When Cu3Sn (No. 194) is calculated with PBEsol (remark: not checked against measurements), the (ħω_p,a)² is 52.6 eV² and the squared Drude plasma frequency (ħω_p)² along c is 53.1 eV².
When TiRe (Pm-3m) is calculated with r²SCAN+SOC (remark: not checked against measurements), the square of the Drude plasma energy, (ħω_p)² is 54.6 eV².
We ran r2SCAN on AuGa2 (Fm-3m) (remark: not checked against measurements) and found that its square of the Drude plasma energy, (ħω_p)² is 59.8 eV².
We ran r2SCAN on C40 NbSi2 (P6222) (remark: not checked against measurements) and found that its (ħω_p,a)² is 9.82 eV² and its squared Drude plasma frequency (ħω_p)² along c is 16.4 eV².
When hexagonal WC (No. 187) is calculated with RPBE (remark: not checked against measurements), the (ħω_p,a)² is 9.68 eV² and the squared Drude plasma frequency (ħω_p)² along c is 9.35 eV².
We ran r²SCAN+SOC on Al5Mo (No. 167) (remark: not checked against measurements) and found that its (ħω_p,a)² is 15.0 eV² and its squared Drude plasma frequency (ħω_p)² along c is 17.3 eV².
When Au (No. 225) is calculated with PBEsol (remark: not checked against measurements), the square of the Drude plasma energy, (ħω_p)² is 79.6 eV².
When B2 CuBe is calculated with r2SCAN (remark: not checked against measurements), the square of the Drude plasma energy, (ħω_p)² is 94.6 eV².
When rock-salt LuS is calculated with r2SCAN (remark: not checked against measurements), the square of the Drude plasma energy, (ħω_p)² is 54.6 eV².
When Al5W (No. 182) is calculated with RPBE (remark: not checked against measurements), the (ħω_p,a)² is 16.3 eV² and the squared Drude plasma frequency (ħω_p)² along c is 11.7 eV².
We ran r2SCAN on L12 MgAg3 (No. 221) (remark: not checked against measurements) and found that its square of the Drude plasma energy, (ħω_p)² is 80.2 eV².
When rock-salt YS (Fm-3m) is calculated with RPBE (remark: not checked against measurements), the square of the Drude plasma energy, (ħω_p)² is 43.4 eV².
When LiC6 (P6/mmm) is calculated with PBEsol (remark: not checked against measurements), the (ħω_p,a)² is 45.6 eV² and the squared Drude plasma frequency (ħω_p)² along c is 8.12 eV².
When LiRuIn2 (Fm-3m) is calculated with r2SCAN (remark: not checked against measurements), the square of the Drude plasma energy, (ħω_p)² is 37.0 eV².
We ran PBEsol on C15 Al2Y (remark: not checked against measurements) and found that its square of the Drude plasma energy, (ħω_p)² is 12.5 eV².
When CaCu5-type YCu5 (No. 191) is calculated with r²SCAN+SOC (remark: not checked against measurements), the (ħω_p,a)² is 23.7 eV² and the squared Drude plasma frequency (ħω_p)² along c is 61.3 eV².
We ran RPBE on Li2AuIn (No. 216) (remark: not checked against measurements) and found that its square of the Drude plasma energy, (ħω_p)² is 50.0 eV².
We ran RPBE on CaNi2Si (No. 194) (remark: not checked against measurements) and found that its (ħω_p,a)² is 39.3 eV² and its squared Drude plasma frequency (ħω_p)² along c is 6.95 eV².
We ran r2SCAN on L12 Mg3In (Pm-3m) (remark: not checked against measurements) and found that its square of the Drude plasma energy, (ħω_p)² is 61.2 eV².
We ran r2SCAN on anti-post-perovskite V3PN (remark: not checked against measurements) and found that its (ħω_p,a)² is 15.6 eV², its squared Drude plasma frequency (ħω_p)² along b is 8.62 eV² and its squared Drude plasma frequency (ħω_p)² along c is 15.6 eV².
When niccolite (NiAs) is calculated with r2SCAN (remark: not checked against measurements; the lattice has imaginary phonons at 295 K in one or more functionals), the (ħω_p,a)² is 42.5 eV² and the squared Drude plasma frequency (ħω_p)² along c is 47.2 eV².
When Heusler Ni2ZnGe is calculated with PBEsol (remark: not checked against measurements), the square of the Drude plasma energy, (ħω_p)² is 46.0 eV².
We ran r²SCAN+SOC on Li2PtGa (No. 216) (remark: not checked against measurements) and found that its square of the Drude plasma energy, (ħω_p)² is 53.3 eV².
We ran r2SCAN on B1 ZrN (remark: not checked against measurements) and found that its square of the Drude plasma energy, (ħω_p)² is 79.4 eV².